DFT results

monoclinic ruthenium zinc silicide Ru₆ZnSi₅ in C2/m, #12 by HSE06 => density of states within about 0.4 eV of the Fermi level 0.174 states/eV per atom
tetragonal Cu₂SiTe₄ in P4̄2m, #111, Ag_Cu defect, 1 in 8 by r2SCAN+SOC => density of states within about 0.4 eV of the Fermi level 0.607 states/eV per atom
fluorite-type PtSn₂ by vdW-DF3-opt1 => density of states within about 0.4 eV of the Fermi level 0.377 states/eV per atom
A15 V₃Sn by vdW-DF-cx => density of states within about 0.4 eV of the Fermi level 1.372 states/eV per atom
triclinic LaAu₁₀Ag₂ intermetallic in P1̄, #2 by r2SCAN+SOC => density of states within about 0.4 eV of the Fermi level 0.291 states/eV per atom
monoclinic Si₆C₅Ge in Pm, #6, v_C× defect (site 4 of 5), 24-atom cell by PBEsol => density of states within about 0.4 eV of the Fermi level 0.124 states/eV per atom
tetragonal Cr₁₂GaSn₂ intermetallic in I4/m, #87 by OFR2 => density of states within about 0.4 eV of the Fermi level 0.680 states/eV per atom
tetragonal TaMo₂ intermetallic in P4/mmm, #123, v_Mo× defect (next to 8 Mo), 24-atom cell by HSE06 => density of states within about 0.4 eV of the Fermi level 0.542 states/eV per atom
orthorhombic barium magnesium zinc germanide Ba₄MgZn₃Ge₄ in Imm2, #44 by HSEsol => density of states within about 0.4 eV of the Fermi level 0.181 states/eV per atom
triclinic Pt₄SSe₅Te₂ in P1, #1, v_Pt× defect (site 1 of 4), 24-atom cell by OFR2 => density of states within about 0.4 eV of the Fermi level 0.316 states/eV per atom
CsCl-type ruthenium monosilicide, Pb_Ru defect, 1 in 16 by PBEsol => density of states within about 0.4 eV of the Fermi level 0.331 states/eV per atom
tetragonal Ti₄IrAu intermetallic in P4/mmm, #123 by vdW-DF-C09 => density of states within about 0.4 eV of the Fermi level 0.611 states/eV per atom
CuAl2-type Ta₂Ni in I4/mcm, #140, Ag_Ni defect, 1 in 8 by optB86b-vdW => density of states within about 0.4 eV of the Fermi level 0.938 states/eV per atom
HfIrGe in Pnma, neutral Ir interstitial, 24-atom cell by r2SCAN => density of states within about 0.4 eV of the Fermi level 0.372 states/eV per atom
tetragonal yttrium ruthenium silver carbide Y₂RuAgC in P4/mmm, #123, Cu_Ag defect, 1 in 6 by r2SCAN+SOC => density of states within about 0.4 eV of the Fermi level 0.438 states/eV per atom
tetragonal strontium manganese phosphide SrMnP in P4/nmm, #129 by SCAN+rVV10 => density of states within about 0.4 eV of the Fermi level 0.495 states/eV per atom, spin polarisation near the Fermi level -27.79 %, largest spin moment on one atom 1.985 μB
trigonal LaIrZn intermetallic in P31m, #157 by vdW-DF => density of states within about 0.4 eV of the Fermi level 0.496 states/eV per atom
HfTiBr6 in P-31m, neutral H interstitial, 24-atom cell by HSE06+D3(BJ) => density of states within about 0.4 eV of the Fermi level 0.010 states/eV per atom, net spin moment of the cell 3 μB, largest spin moment on one atom 1.504 μB
TaSn₃S₆Se₂, v_S× defect (site 6 of 6) in a sheet, 36-atom cell by r2SCAN => density of states within about 0.4 eV of the Fermi level 0.231 states/eV per atom
hexagonal WCo intermetallic in P6₃/mmc, #194, Ni_Co defect, 1 in 18 by r2SCAN => density of states within about 0.4 eV of the Fermi level 0.851 states/eV per atom
monoclinic lanthanum platinum palladium silicide LaPt₂PdSi₂ in C2/m, #12, Al_Pt defect, 1 in 8 by r2SCAN => density of states within about 0.4 eV of the Fermi level 0.444 states/eV per atom
hexagonal Rh₅Pt intermetallic in P6̄2m, #189, Rh_Pt× defect, 36-atom cell by HSE06 => density of states within about 0.4 eV of the Fermi level 1.371 states/eV per atom
PdIn2 in I4/mcm, neutral N interstitial, 24-atom cell by HSE12 => density of states within about 0.4 eV of the Fermi level 0.309 states/eV per atom
orthorhombic Zr₂Ag₂In₃Sn intermetallic in Fmmm, #69 by HSE06 => density of states within about 0.4 eV of the Fermi level 0.293 states/eV per atom, shear modulus (Hill average) 48.89 GPa, Young's modulus (Hill average) 125.2 GPa, energy of mixing from ZrAgIn2 and ZrAgSn2 in the P4/mmm structure -24.98 meV/atom, Poisson's ratio (Hill average) 0.281, longitudinal speed of sound in a polycrystal 4.323 km/s